Ag in place of one Ru atom 4.4 Å below the Ru(10-11) surface was studied in rev-vdW-DF2, where its Ag height above the topmost atoms of the clean surface equals -4.34 Å, its Ag displacement from the ideal lattice site equals 0.03 Å, its d_min(Ag–Ru) equals 2.70 Å, its net charge on silver (Bader partitioning) equals -0.13 e and its maximum relaxation distance of any host atom equals 0.11 Å.